First-principles data

a mean-field microkinetic model on optB88-vdW//rev-vdW-DF2 (worse than guessing on published processes) run on thermal ALD of Ir on Ir(111) using IrF6 and CH3CH(CH3)OH, doses: 10 Pa for 2 s then 100 Pa for 10 s, with 5 s purges (remark: this model missed its lab check; no growth of Ir, with solid IrF3 favoured; that may be false, as this functional puts deposition too far uphill) finished: net per-cycle Ir growth at 200 °C = 0.00 atoms/nm², net per-cycle Ir growth at 300 °C = 0.00 atoms/nm², net per-cycle Ir growth at 400 °C = 0.00 atoms/nm²